compound  space group  system  method  result
cubic BaTiO3  Pm-3m, No. 221  (111) in-plane biaxial strain of +2.4%  rigid-ion Morse (force field)  strain energy E_s 16.39 meV per atom; mean in-plane stress σ_∥ (positive = tensile) 8.159 GPa
α-CsCl  Pm-3m, No. 221  (001) in-plane biaxial strain of +0.75%  PBE  strain energy E_s 0.450 meV per atom; mean in-plane stress σ_∥ (positive = tensile) 0.265 GPa
Hf4ZrSe10  -  sheet, +1.2% biaxial strain in its plane  PBEsol  strain energy E_s 2.848 meV per atom; average in-plane stress σ_2D (+ tensile, − compressive) 0.981 N/m
MgZnHg6SeSTe6  R3m, No. 160  (0001) in-plane biaxial strain of +1.5%  PBEsol  strain energy E_s 2.973 meV per atom; mean in-plane stress σ_∥ (positive = tensile) 1.034 GPa